* adsorbate-free Rh(111), F atom (bonded to 3 Rh of the surface) of the adsorbed product of the step MoF6 → MoF5* + F*, adsorbed at a surface density of 1.01 × 10¹⁴ per cm²: r2SCAN+rVV10 (remark: the product may have lower forms) closest F–Rh contact distance to the surface 2.20 Å, longest adsorbate–surface F–Rh bond 2.25 Å, vertical distance above the highest heavy atom of the adsorbate-free surface 1.6 Å